PdSn [Pnma, no. 62], (100)-plane biaxial strain: +2%, cell clamped out of plane / r2SCAN / density of states within about 0.2 eV of the Fermi level: 0.253 states/eV per atom / mean in-plane stress, positive in tension: 3.899 GPa
TaWO4 [Cmmm, no. 65], external pressure of 5 GPa / PBEsol (remark: doubtful) / density of states within about 0.2 eV of the Fermi level: 0.413 states/eV per atom
B1 InP / r2SCAN / density of states within about 0.2 eV of the Fermi level: 0.499 states/eV per atom / mean Fermi velocity: 6.965 10⁵ m/s / shear modulus (Hill average): 42.68 GPa / Young's modulus (Hill average): 109.7 GPa / elastic constant C11: 163.1 GPa / elastic constant C12: 46.40 GPa; vs experimental value: InP (F-43m): shear modulus 34 GPa, Young's modulus 95 GPa (polycrystal)
HfMoCN [P3m1, no. 156] / r2SCAN / density of states within about 0.2 eV of the Fermi level: 0.342 states/eV per atom / mean Fermi velocity: 4.006 10⁵ m/s